DFT results

Calculations on tetragonal silver cadmium iodide (space group I-42m) with BEEF-vdW yield a formation energy from the elements of -0.61 eV/atom.
Calculations on MgAsPN4 (space group Cc) with r2SCAN meta-GGA yield a formation energy from the elements of -0.33 eV/atom.
With HSE06 hybrid DFT, we obtain for MgCuTe2 (space group Amm2) a formation energy from the elements of -0.42 eV/atom.
Calculations on La2PdCu (space group Amm2) with GGA-PBEsol yield a formation energy from the elements of -0.44 eV/atom.
Calculations on LiAg2Sc3O6 (space group C2/m) with r2SCAN meta-GGA yield a formation energy from the elements of -2.68 eV/atom.
Calculations on TaZrWMo (space group F-43m) with DFT-LDA yield a formation energy from the elements of 0.00 eV/atom.
With OFR2, we obtain for W2V3C5 (space group P-6m2) (remark: doubtful: it includes the strain energy of another functional's geometry) a formation energy from the elements of -0.24 eV/atom.
With r2SCAN meta-GGA, we obtain for TiPdNiAl (space group F-43m) a formation energy from the elements of -0.67 eV/atom.